We ran r²SCAN+U on CuMnVO₄ (space group #63) and found that its shear modulus is 43 GPa and its Young's modulus is 116 GPa.
We ran r²SCAN+rVV10 on La₂MgAl₇ (space group #115) and found that its shear modulus is 34 GPa and its Young's modulus is 88 GPa.
We ran r²SCAN on InTe₂ (space group #164) and found that its shear modulus is 12 GPa and its Young's modulus is 34 GPa.
We ran r²SCAN+U+rVV10 on inverse trirutile Cr₂WO₆ and found that its shear modulus is 113 GPa and its Young's modulus is 292 GPa.
We ran r²SCAN+U on V₇(PO₄)₆ (space group #2) and found that its shear modulus is 63 GPa and its Young's modulus is 163 GPa.
We ran r²SCAN+rVV10 on NaMo₃Te₃ (space group #176) and found that its shear modulus is 23 GPa and its Young's modulus is 57 GPa.
When BiThTe (space group #129) is calculated with r²SCAN+rVV10, the shear modulus is 32 GPa and the Young's modulus is 83 GPa.
We ran r²SCAN on rock-salt ZrB (space group Fm-3m) and found that its shear modulus is 85 GPa and its Young's modulus is 218 GPa.
When K2Sb4S7 (space group C2/c) is calculated with r²SCAN, the shear modulus is 10 GPa and the Young's modulus is 25 GPa.
When ScHfN₂ (space group #166) is calculated with r²SCAN, the shear modulus is 186 GPa and the Young's modulus is 444 GPa.
We ran r²SCAN+U on Sr₁₁LaFe₆Mo₆O₃₆ (space group #1) and found that its shear modulus is 61 GPa and its Young's modulus is 163 GPa.
When Sc₆GaTe₃S₂ (space group #12) is calculated with r²SCAN+rVV10, the shear modulus is 52 GPa and the Young's modulus is 128 GPa.